TiNb₂Mo₅ intermetallic [I4/mmm] by PBEsol (remark: without LO-TO splitting) → top optical phonon 288 cm⁻¹
Y₃GaC (yttrium gallium carbide) [Pm3̄m] by HSE06 (remark: doubtful: differences from other cells or methods may come from unequal k-meshes, smearings or other settings; without LO-TO splitting) → top optical phonon 360 cm⁻¹
γ-TiCu [P4/nmm], -1.2% biaxial strain in the (100) plane by PBEsol (remark: without LO-TO splitting) → top optical phonon 316 cm⁻¹
TaMoAuPt intermetallic [Pmmm], using the TaMoRhPt cell parameters by PET-OMat-S (machine-learned potential) (remark: without LO-TO splitting) → top optical phonon 210 cm⁻¹
Ti₂Pd₃ intermetallic [C2/m] by EAM (force field) (remark: without LO-TO splitting) → top optical phonon 267 cm⁻¹
bismuthinite (Bi₂S₃) [Pnma], applied [010]–[100] shear of +1.2% by r²SCAN+D3(BJ) (remark: without LO-TO splitting) → top optical phonon 307 cm⁻¹
Cu₂CdSiSSe₃ [Cm], -1.6% [100] uniaxial strain by PBE0 (remark: without LO-TO splitting) → top optical phonon 485 cm⁻¹
InGeSb₂ [R3̄m] by PET-OMat-S (machine-learned potential) (remark: without LO-TO splitting) → top optical phonon 104 cm⁻¹